Calculated properties

Crystal & Space group & System & Method & Remark & Formation energy [eV/atom] & experimental value \\
\hline
Ga4NP2Sb & P3m1 & - & r2SCAN+D3(BJ)-ATM & - & -0.17 & - \\
Ir₂MnTe₆ & #12 & - & PBEsol & - & -0.25 & - \\
PtPd₃Te₄Se₄ & #8 & - & r2SCAN+D3(BJ) & - & -0.36 & - \\
YRu4Sn6 & I-42m & - & BEEF-vdW & doubtful: it includes the strain energy of another functional's geometry & -0.26 & - \\
Fe₂P & #62 & - & PET-OMat-S (machine-learned potential) & - & -0.50 & Fe2P (P-62m): formation enthalpy = -39 kcal/mol, or -0.564 eV/atom (298 K) \\
ScTa₃Nb₅ & #44 & - & PBEsol & - & 0.08 & - \\
Sr6AsP2At3 & C2/m & - & BEEF-vdW & - & -1.50 & - \\
CoIr₂Cu₃Al₃ & #42 & - & PET-OMat-S (machine-learned potential) & - & -0.35 & - \\
V₂Mn₃CoSi₂ & #160 & - & HSE06 & doubtful: it includes the strain energy of another functional's geometry & -0.03 & - \\
Hf₂FeIr₂CuGa₂ & #115 & - & TM & doubtful: it includes the strain energy of another functional's geometry & -0.59 & - \\
FrScSe2 & P63/mmc & - & r²SCAN & - & -1.80 & - \\
W2Mo2Co & Cm & - & PBEsol & - & 0.18 & - \\
SiAsS & #2 & - & r2SCAN+D3(BJ) & - & -0.39 & - \\
BaZrO₃ & #74 & - & vdW-DF-cx & - & -3.61 & BaZrO3 (Pm-3m): formation enthalpy = -1779.5 kJ/mol, or -3.6886 eV/atom (298 K) \\
rhombohedral NaN₃ & - & - & MACE-MPA-0 (machine-learned potential) & - & -0.21 & formation enthalpy = 21.7 kJ/mol, or 0.0562 eV/atom (298.15 K) \\
Mn₂Ga₅ & #127 & - & PBEsol & - & -0.16 & - \\
AlGaSb₂O₈ & #8 & - & HSE06 & - & -1.83 & - \\
BeCuGaSe₃ & #8 & - & PET-OMAD-S+D3(BJ) (machine-learned potential) & - & -0.50 & - \\
PtNi₂Si₃ & #160 & - & r2SCAN+rVV10 & doubtful: it includes the strain energy of another functional's geometry & -0.39 & - \\
Zr2TiSe6 & P-31m & sheet, 1 layer & rev-vdW-DF2 & doubtful: it includes the strain energy of another functional's geometry & -1.19 & - \\
KV₂Br₅Cl & #8 & - & SevenNet-0 (machine-learned potential) & - & -1.28 & - \\
WReS₄ & #59 & sheet, 1-layer & HSE06 & doubtful: it includes the strain energy of another functional's geometry & -0.60 & - \\
ThTlAuSe₃ & #63 & - & r²SCAN & doubtful: it includes the strain energy of another functional's geometry & -1.17 & - \\
CoCu₂Al₈ & #12 & - & r²SCAN & - & -0.15 & - \\